Computed values

crystal; symmetry; method; photon energy hν at the 1 per micron onset of direct absorption [eV]; computed absorption edge offset above E_g [eV]; photon energy hν at the 10 per micron onset of direct absorption [eV]; coefficient of direct absorption for 589 nm light [per μm]; photovoltaic efficiency limit of a 0.5 μm film from direct optical transitions [%]
triclinic C20H14F4N4O2; #2; r2SCAN+rVV10 shifted to the HSE06 gap; 4.83; 0.26; 5.10; 0.00; 0.0
Na3YBr6; P21/c; r2SCAN+rVV10 shifted to the HSE06 gap; 5.65; 0.11; 5.73; 0.00; 0.0
LaMgMnSnO6; Pc; r2SCAN+U shifted to the HSE06 gap; 3.95; 0.95; 4.27; 0.00; 1.1
CsKC2; Pnma; r2SCAN shifted to the HSE06 gap; 5.01; 0.27; 5.52; 0.00; 0.0
monoclinic Na3BiSiO4(CO3); #11; r2SCAN shifted to the HSE06 gap; 4.69; 0.20; 5.08; 0.00; 0.0
tetragonal Rb2TaSeCl5; #107; r2SCAN+rVV10 shifted to the HSE06 gap; 3.30; 0.47; 3.36; 0.00; 2.8
Y3TaO7; P1; r2SCAN shifted to the HSE06 gap; 5.17; 0.06; 5.83; 0.00; 0.0
rhombohedral Pb3(AsO4)2 (trilead diarsenate); #166; r2SCAN shifted to the HSE06 gap + spin-orbit coupling; 4.02; 0.14; 4.59; 0.00; 0.0